When a free-standing 0.73 nm thick (100) film of PtAl (P2_13, no. 198) (6 atomic layers, both faces Al/Pt-terminated and cut 0.92 Å above the next Al/Pt layer) is calculated with PBEsol on rescaled r2SCAN geometries, the electronic density of states at the Fermi energy, N(E_F) is 0.355 states/(eV atom).